Task: estimate the r²SCAN result for an O atom (bonded to 1 In and 2 Zn; 2.74 Å from the defect) at interstitial H (charge -1; as H on metal; nearest metals Ga at 1.6 Å, Zn at 1.7 Å, In at 3.3 Å, Ga at 3.4 Å and In at 3.4 Å) in amorphous InGaZnO4 of low density (5.24 g/cm³) (remark: not checked against measurements; a learned potential made the glass; usually not the lowest form at this charge; without the cell's charged background, about 0.2 eV higher per unit of positive charge; with the core hole its sign may differ).
Answer: O 1s XPS binding energy shift (initial-state approximation) referenced to the mean of all O sites in the defect-free film -0.55 eV and defect-induced initial-state shift in the O 1s binding energy of the same atom -0.10 eV